O11 P2 Re2 [#62]
functional: DFT-r2SCAN
hole eff. mass (b direction): 1.1 m₀
hole eff. mass (a direction): 1.6 m₀
hole mass parallel to the c-axis: 7.8 m₀

C11H17CdCl2N3 [#2]
functional: r2SCAN+rVV10
effective mass of holes at an angle of 20° to [110]: 7.8 m₀
effective mass of holes at an angle of 11° to [1−10]: 9.9 m₀

AgMoTeO6 [P-31c]
functional: DFT-r2SCAN
hole eff. mass (ab plane): 1.5 m₀

Rb3KZn2Sn2 [Pm]
functional: DFT-r2SCAN
effective mass of holes at an angle of 15° to [10−1]: 0.83 m₀
hole eff. mass (b direction): 1.1 m₀
effective mass of holes at an angle of 17° to [101]: 3.7 m₀

CeSiO4 [I41/amd]
functional: DFT-r2SCAN
hole eff. mass (ab plane): 1.7 m₀
hole mass parallel to the c-axis: 4.3 m₀

RbLiNd2Se4 [Cmcm]
functional: r2SCAN+rVV10
hole mass parallel to the c-axis: 0.53 m₀
hole eff. mass (a direction): 2.3 m₀
hole eff. mass (b direction): 3.5 m₀

AgAlSiSe4 [I-4]
functional: r2SCAN+rVV10
hole eff. mass (ab plane): 0.94 m₀
hole mass parallel to the c-axis: 1.6 m₀

Ba1 Cu1 Sc1 Te3 [#63]
functional: r2SCAN+rVV10
hole eff. mass (a direction): 0.20 m₀
hole mass parallel to the c-axis: 0.58 m₀
hole eff. mass (b direction): 0.84 m₀

C6H10N4O [#2]
functional: r2SCAN+rVV10
effective mass of holes at 16° to the a-axis: 3.1 m₀
hole effective mass at 20° from the normal to the ac plane: 11 m₀

F8 H2 Pd1 Tl1 [#2]
functional: r2SCAN+rVV10
hole effective mass at 4° from the a* axis: 4.3 m₀
hole eff. mass (b direction): 11 m₀

In2 O16 Rb2 Te6 [#2]
functional: DFT-r2SCAN
hole effective mass at 8° from the b axis: 1.6 m₀
hole effective mass at 16° from the a* axis: 8.8 m₀
effective hole mass along a direction tilted 16° from the normal to the a–b plane: 11 m₀

C11H8O3 [#15]
functional: r2SCAN+rVV10
effective mass of holes at 7° to the a-axis: 4.9 m₀
effective hole mass along a direction tilted 7° from the normal to the a–b plane: 12 m₀
hole eff. mass (b direction): 23 m₀

Cl4 H1 K5 [#71]
functional: r2SCAN+rVV10
hole eff. mass (a direction): 3.1 m₀
hole eff. mass (b direction): 3.8 m₀

Al1 In3 Na4 S8 [#166]
functional: DFT-r2SCAN
hole eff. mass (ab plane): 0.62 m₀
hole mass parallel to the c-axis: 12 m₀

Br6 I2 Tl3 W1 [#2]
functional: r2SCAN+U+rVV10
hole effective mass at 13° from the b axis: 1.5 m₀
hole effective mass at 15° from the a* axis: 7.8 m₀
effective hole mass along a direction tilted 7° from the normal to the a–b plane: 14 m₀

KTlSe3 [Cmc21]
functional: r2SCAN+rVV10
hole mass parallel to the c-axis: 0.67 m₀
hole eff. mass (a direction): 0.78 m₀
hole eff. mass (b direction): 1.0 m₀

C8H6CdClN3O3S [#4]
functional: r2SCAN+rVV10
hole eff. mass (b direction): 1.8 m₀
effective mass of holes at an angle of 10° to [101]: 12 m₀
effective mass of holes at an angle of 15° to [10−1]: 47 m₀

hexagonal CsCdBr3
functional: r2SCAN+rVV10
hole eff. mass (ab plane): 1.2 m₀
hole mass parallel to the c-axis: 2.4 m₀

I1 La1 O9 V2 [#57]
functional: DFT-r2SCAN
hole eff. mass (b direction): 2.9 m₀
hole eff. mass (a direction): 8.3 m₀
hole mass parallel to the c-axis: 11 m₀

Au2 Ba1 Ge1 Se2 Te2 [#5]
functional: r2SCAN+rVV10
hole effective mass at 9° from the a* axis: 0.44 m₀
hole eff. mass (b direction): 0.93 m₀
hole effective mass at 9° from the c axis: 1.6 m₀

Mg1 S5 Sr2 Zr1 [#36]
functional: DFT-r2SCAN
hole mass parallel to the c-axis: 0.50 m₀
hole eff. mass (a direction): 1.6 m₀
hole eff. mass (b direction): 1.9 m₀

Ba2ZnNpS5 [Cmc21]
functional: r2SCAN+rVV10
hole eff. mass (a direction): 1.7 m₀
hole mass parallel to the c-axis: 4.8 m₀
hole eff. mass (b direction): 14 m₀

Rb4(O2)Br3 [C2/c]
functional: r2SCAN+rVV10
hole eff. mass (b direction): 41 m₀
hole effective mass at 2° from the c axis: 41 m₀

C11H18O3 [#4]
functional: r2SCAN+rVV10
hole eff. mass (b direction): 8.4 m₀
hole eff. mass (a direction): 26 m₀

Dy3 Rb3 S8 U1 [#166]
functional: r2SCAN+rVV10
hole eff. mass (ab plane): 10 m₀

Ba1 Ce1 Cr1 O6 Sr1 [#1]
functional: r2SCAN+U
effective mass of holes at an angle of 6° to [01−1]: 9.4 m₀
effective hole mass along a direction tilted 27° from the normal to the a–b plane: 11 m₀
effective mass of holes at 22° to the a-axis: 14 m₀

Ac2FeCrO6 [P4/mmm]
functional: r2SCAN+U
hole eff. mass (ab plane): 2.8 m₀
hole mass parallel to the c-axis: 7.8 m₀

Ce3 Hf1 K3 S8 [#166]
functional: r2SCAN+rVV10
hole eff. mass (ab plane): 46 m₀

Ce2 K3 S6 Y1 [#12]
functional: r2SCAN+rVV10
hole eff. mass (b direction): 34 m₀
hole eff. mass (a direction): 35 m₀

C12H5Cl5 [P-1]
functional: r2SCAN+rVV10
effective hole mass m_h parallel to [011]: 2.7 m₀
hole effective mass at 2° from the a* axis: 5.7 m₀
effective mass of holes at an angle of 24° to [01−1]: 22 m₀

NiSnF6·6H2O [#148]
functional: r2SCAN+U+rVV10
hole eff. mass (ab plane): 7.9 m₀
hole mass parallel to the c-axis: 12 m₀

C2H8CdCl3N [P21/c]
functional: r2SCAN+rVV10
hole eff. mass (b direction): 4.8 m₀
hole mass parallel to the c-axis: 5.2 m₀